First-principles data

We ran RPBE on H diffusion along the symmetrical [1-10] tilt boundary (Σ = 3, (112) boundary plane) in face-centred cubic Al (remark: the same calculation in r2SCAN missed its lab check) and found that its energy of H in the substitutional position above its ground-state configuration there is 0.35 eV and its relative energy of interstitial H, referenced to the most stable H state there is 0.00 eV.